Computed values

Crystal, Functional, "log10 of the forward rate coefficient in s⁻¹ per surface site at 200 °C, for unit coverages of the reactants", "log10 of the forward rate coefficient in s⁻¹ per surface site at 300 °C, for unit coverages of the reactants", "log10 of the forward rate coefficient in s⁻¹ per surface site at 400 °C, for unit coverages of the reactants", "log10(k_rev/s⁻¹) at 300 °C, per site at unit coverages"
the reaction cyclo[C(CH2)CHCHCHCH]* + O* → cyclo[C(CH)CHCHCHCH]* + OH* on Rh(100), harmonic transition-state theory on RPBE//rev-vdW-DF2, -2.1, 0.5, 2.3, 3.1